First-principles data

- scandium fluoride (110) [Pm-3m]/ceria(110) [Fm-3m] stack: r²SCAN+rVV10 ideal work of separation 2.06 J m⁻², minimum distance across the interface d_min 2.09 angstrom, interface dipole Δ 3.88 eV
- Ti3Se4(10-10) [P63/m]/4H silicon carbide (11-20) stack: r²SCAN+rVV10 minimum distance across the interface d_min 2.02 angstrom, interface dipole Δ -1.54 eV
- Ti2AlC(0001) [P63/mmc]/HfMo2(111) [Fd-3m] stack: r²SCAN+rVV10 ideal work of separation 5.41 J m⁻², minimum distance across the interface d_min 2.78 angstrom, contact potential difference V_CPD 0.0422 eV
- YKC3 (Pmmn): r2SCAN bulk modulus 50 GPa
- vanadium ditelluride contact to ML molybdenum diselenide: r²SCAN+rVV10 with HSE06 band edges (remark: this method failed a lab check: a barrier's change between two contacts, against spectra) Schottky barrier Φn 1.04 eV, Schottky barrier Φp 0.768 eV
- Hf4In3O12 (R3): r2SCAN magnetization M 0.00 μ_B/atom
- cadmium bromide (0001) [P63mc] [4H polytype]/RbYS2(0001) [R-3m] stack: r²SCAN+rVV10 ideal work of separation 0.212 J m⁻², minimum distance across the interface d_min 3.65 angstrom, interface dipole Δ 2.14 eV
- α-Al3Dy, partner: Mg(0001): r2SCAN adhesion work on the Mg(0001) surface (r2SCAN meta-GGA) 1.68 J m⁻²
- zinc selenide (100) [F-43m]/SrMg2Bi2(0001) [P-3m1] stack: r²SCAN+rVV10 ideal work of separation 0.825 J m⁻², minimum distance across the interface d_min 2.61 angstrom, interface dipole Δ 0.678 eV
- pentatungsten trisilicide (110) [I4/mcm]/copper(I) iodide (110) [F-43m] stack: r²SCAN+rVV10 minimum distance across the interface d_min 2.33 angstrom, interface dipole Δ 0.325 eV
- Fd-3m MgAl2O4(111) on Pmc21 ScAlN2(100) [wurtzite (11-20)]: r²SCAN+rVV10 ideal work of separation 2.79 J m⁻², minimum distance across the interface d_min 1.76 angstrom, interface dipole Δ -1.60 eV
- ordered ZnTe0.125Se0.25S0.625 (P1): r2SCAN magnetization M 0.00 μ_B/atom
- molybdenum dioxide (10-1) [P21/c]/tin selenide (100) [Pnma] stack, fit 2: r²SCAN+rVV10 (remark: this method failed a lab check: work of separation) ideal work of separation 0.322 J m⁻²
- CuLi7Te2O10 (P-1): r2SCAN optical dielectric constant calculated with r2SCAN 3.80
- Pnma SrZrO3(001) on Pnma GdScO3(001): r²SCAN+rVV10 ideal work of separation 3.17 J m⁻², minimum distance across the interface d_min 2.07 angstrom
- LuB3 (Pmc21): r2SCAN volume per atom 10.4 Å³ per atom
- AlV on amorphous ZrO2: r²SCAN with HSE06 band edges (remark: a learned potential made the glass; doubtful) Schottky barrier Φp 4.08 eV
- InHfSc2B4 (P-6m2): r2SCAN volume per atom 13.1 Å³ per atom
- P-3m1 MgI2(0001) on R-3m Bi2GeTe4(0001): r²SCAN+rVV10 with HSE06 band edges valence band offset of MgI2 with respect to Bi2GeTe4 -1.73 eV, conduction band offset of MgI2 with respect to Bi2GeTe4 2.06 eV
- lanthanum scandate (100)–cadmium(0001) interface: r²SCAN+rVV10 (remark: this method failed a lab check: a work of adhesion's change between two substrates) ideal work of separation 0.690 J m⁻², interfacial work of adhesion (bounded above by 2γ of the metal) 0.686 J m⁻², contact angle θ 60.5 deg
- I4/mmm In(110) on Pnma BaI2(100): r²SCAN+rVV10 (remark: this method failed a lab check: work of separation) ideal work of separation 0.272 J m⁻²
- ytterbium(111) [Fm-3m] contact to gallium selenide (0001) [P-6m2]: r²SCAN+rVV10 with HSE06 band edges (remark: this method failed a lab check: a barrier's change between two metals on one substrate) Schottky barrier Φn 0.503 eV, Schottky barrier Φp 1.28 eV
- NbHfS (Pnma): r2SCAN shear modulus 83 GPa, modulus of elasticity 215 GPa
- AuSn(0001) [P63/mmc] contact to boron nitride (0001) [P63/mmc]: r²SCAN+rVV10 with HSE06 band edges (remark: this method failed a lab check: a barrier's change between two metals on one substrate) Schottky barrier Φn 2.86 eV, Schottky barrier Φp 2.66 eV
- magnesium sulfide (100) [Fm-3m]/lanthanum bromide (10-11) [P63/m] stack: r²SCAN+rVV10 ideal work of separation 0.233 J m⁻², minimum distance across the interface d_min 2.78 angstrom, interface dipole Δ -0.310 eV
- Pm-3m RuAl(100) on Fm-3m NaCl(100): r²SCAN+rVV10 (remark: this method failed a lab check: work of separation) ideal work of separation 0.806 J m⁻²
- barium hexafluorostannate (01-12) [R-3] on a cadmium sulfide (110) [F-43m] substrate: r²SCAN+rVV10 with HSE06 band edges valence band offset of BaSnF6 with respect to CdS -4.07 eV, conduction band offset of BaSnF6 with respect to CdS 1.57 eV
- lead in contact with silicon(110): r²SCAN with HSE06 band edges Schottky barrier Φn 0.713 eV, Schottky barrier Φp 0.406 eV; vs experiment: Pb on Si: Schottky barrier for electrons 0.7 eV ((111) face, Si(111)(7x7)-Pb interface structure), Schottky barrier for holes 0.56 eV (p-type)
- xenon(100) [Fm-3m]/zinc indium telluride (001) [I-4] stack, fit 2: r²SCAN+rVV10 ideal work of separation 0.191 J m⁻², minimum distance across the interface d_min 3.78 angstrom, interface dipole Δ -0.491 eV
- titanium ditelluride contact to ML MoSi2N4: r²SCAN+rVV10 Wad (unrelaxed) 0.278 J m⁻², sheet-to-surface distance 3.54 angstrom, WF of the contact 5.02 eV, E_vac(with sheet) − E_vac(without sheet) -0.162 eV
- InAs/Al0.4375Ga0.5625As0.25Sb0.75 on InP(001): HSE06 + spin-orbit coupling conduction band offset of Al0.4375Ga0.5625As0.25Sb0.75 with respect to InAs 1.18 eV, valence band offset of InAs with respect to Al0.4375Ga0.5625As0.25Sb0.75 -0.341 eV, calculated energy gap of InAs 0.319 eV, calculated energy gap of Al0.4375Ga0.5625As0.25Sb0.75 1.15 eV
- Ge0.96875Si0.03125/zinc selenide heterostructure on a (110) In0.125Ga0.875As substrate: HSE06 + spin-orbit coupling valence band offset of Ge0.96875Si0.03125 with respect to ZnSe 1.56 eV, calculated energy gap of Ge0.96875Si0.03125 0.546 eV, calculated energy gap of ZnSe 2.22 eV